Calculated properties

orthorhombic TaVO4 (space group Cmmm, no. 65), no spin by DFT-PBE → energy relative to the ferromagnetically initialized configuration 497.4 meV per V atom